DFT results

compound; case; method; remark; VBM relative to wurtzite, aligned at the anions [eV]; E_CBM − E_CBM(wurtzite), aligned at the anions [eV]
(Mg, O)-codoped rock-salt AlN with 2.08% of the cations replaced by Mg and 2.08% of the anions by O; stress-free, Al47MgN47O SQS supercell, one configuration; HSE06 on r2SCAN+rVV10 geometries; not checked against measurements; 0.82; 1.37
layered hexagonal (held flat) AlN with In on 16.7% of the cation sites, with the dopants filling adjacent basal planes in turn; stress-free, Al40In8N48 cell; HSE06 on r2SCAN+rVV10 geometries; not checked against measurements; 0.33; 0.47
B3-type GaN with cation-site occupancies of 2.08% Li and 4.17% Zr; stress-free, Ga45Zr2LiN48 SQS supercell, one configuration; HSE06 on r2SCAN+rVV10 geometries; not checked against measurements; -0.04; -0.21
cubic rocksalt (B1) ZnO with 8.33% strontium substitution on the cation sublattice; stress-free, Zn44Sr4O48 SQS supercell, one configuration; HSE06 on r2SCAN+rVV10 geometries; not checked against measurements; 0.04; 0.22
cubic rocksalt (B1) GaN with 12.5% scandium substitution on the cation sublattice; stress-free, Ga42Sc6N48 SQS supercell, one configuration; HSE06 on r2SCAN+rVV10 geometries; not checked against measurements; 0.44; -0.64
layered hexagonal polymorph of Al0.75Sc0.25N (kept unbuckled) with magnesium on 18.8% of the metal sites and 6.25% of the nitrogen sites vacant for charge balance; stress-free, Al27Sc12Mg9N45 SQS supercell, one configuration; HSE06 on r2SCAN+rVV10 geometries; not checked against measurements; 0.37; 0.06
zb-AlN with 12.5% of the cations replaced by Be and 4.17% of the N sites left vacant for charge compensation; stress-free, Al42Be6N46 SQS supercell, one configuration; HSE06 on r2SCAN+rVV10 geometries; not checked against measurements; -0.11; -0.42
sphalerite-structure AlN:Sc (50 at.% of cations); stress-free, Al24Sc24N48 SQS supercell, one configuration; HSE06 on r2SCAN+rVV10 geometries; not checked against measurements; -0.63; -0.33